DFT results

1. TiGe2O6 (C2): LDA (remark: doubtful: it includes the strain energy of another functional's geometry) heat of formation -2.29 eV/atom
2. tetragonal LiPSiZr (P4/nmm): rev-vdW-DF2 DOS within ~0.4 eV of EF 0.173 states/eV per atom
3. orthorhombic ordered W0.5Mo0.5Se2 (Pmmn): PBE+D3(BJ) average volume per atom 19.8 A^3/atom
4. W2MoS3Se3 (Cm), sheet, 1 layer: rev-vdW-DF2 (remark: doubtful) valence band maximum below the vacuum level 5.70 eV
5. Ba2ScCAs (P-6m2): PBE (remark: doubtful) DOS within ~0.2 eV of EF 0.435 states/eV per atom
6. trigonal ordered Mg0.25Hg0.25Zn0.5O (P3m1), (11-20) face, slab thickness = 5.0 Å: PBE calculated Eg^dir 1.280 eV
7. orthorhombic O4TiV (Cmmm), (1 0 0) face, slab thickness = 9.6 Å: PBEsol net magnetic moment μ 0.16 μB per atom
8. polar orthorhombic O2Zr, (1 0 0) face, slab thickness = 7.9 Å: PBEsol valence band maximum below the vacuum level 7.34 eV
9. MgZn2-type Ru2Zr: PBEsol length of lattice vector a 5.115 Å, lattice parameter c 8.483 Å; vs measured: a = 5.13, c = 8.49 Å (MgZn2 type (C14))
10. rhombohedral ordered Mg0.5Zn0.5GeO3 (R3), neutral magnesium-on-germanium antisite defect (MgGe) (site 2 of 2), 40-atom supercell, elemental reference states: PBE formation enthalpy 2.00 eV
11. rhombohedral FeNi (R-3m), neutral iron-site vacancy (VFe), supercell size: 32 atoms: r2SCAN DOS within ~0.4 eV of EF 0.924 states/eV per atom, spin polarization near the Fermi level -71.05 %, total spin magnetic moment of the cell 54.76 μ_B, maximum site-projected spin moment 2.948 μ_B
12. monoclinic Ge2Si2TiV (C2), (1 0 0) face, slab thickness = 4.2 Å: PET-OMat-S (machine-learned potential) γ_surf 1.33 J m-2